1. Zr2TaSe2S3Te (Cm, no. 8): rev-vdW-DF2 (remark: doubtful: it includes the strain energy of another functional's geometry) formation energy referenced to the Cm phases of Zr2TaSe5Te and Zr2TaS5Te -4.029 meV per atom